| Compound | Symmetry | Case | Functional | Remark | Result | expt. |
|---|---|---|---|---|---|---|
| Yb$_2$Te$_5$O$_{13}$ | No. 2 | - | a learned potential, on slabs that it relaxed and DFT didn't | - | mean surface energy of the equilibrium shape, from slabs that a learned potential relaxed and DFT didn't 0.51 J/m²; share of the equilibrium shape on its main form of face, from slabs that a learned potential relaxed and DFT didn't 37 %; flatness of the equilibrium shape, from slabs that a learned potential relaxed and DFT didn't 1.56; elongation of the equilibrium shape, from slabs that a learned potential relaxed and DFT didn't 1.25; sphericity of the equilibrium shape, from slabs that a learned potential relaxed and DFT didn't 0.85 | - |
| Cd$_2$ZnS$_3$ (cadmium zinc sulfide) | No. 44 | neutral cadmium-site vacancy (V$_\text{Cd}$) | r²SCAN+rVV10 | - | change of the net moment by a vacancy 0.00 μB | - |
| YPd$_2$O$_4$ (yttrium palladium oxide) | No. 88 | (211) surface | r²SCAN | on (211), next to O and Pd | barrier to splitting adsorbed H2 in r2SCAN 0.14 eV; energy of H2's fragments side by side in r2SCAN -1.52 eV; transition-state energy for splitting H2 in r2SCAN -0.61 eV | - |
| PbLaCuS$_3$ (lead lanthanum copper sulfide) | No. 62 | - | r²SCAN | - | density 6.27 g/cm³; energy above competing phases 17 meV/atom; cohesive energy 4.59 eV/atom | PbLaCuS3 (orthorhombic): density = 6.341 g/cm³ (calculated from lattice parameters, X-ray diffraction) |
| LiPdCdIn intermetallic | No. 216 | - | r²SCAN | - | bulk modulus 85 GPa | - |
| Bi24PdTe23Se24 | P1 | - | r²SCAN+rVV10 | - | volume 32.3 Å³ per atom | - |
| Nb$_3$Ta$_2$C$_4$F | No. 8 | spin polarization neglected | r²SCAN | - | formation energy -0.88 eV per atom | - |
| ZnCu$_2$GeTe$_2$S$_2$ | No. 31 | - | r²SCAN | - | density 5.36 g/cm³; energy above competing phases 53 meV/atom; cohesive energy 3.31 eV/atom | - |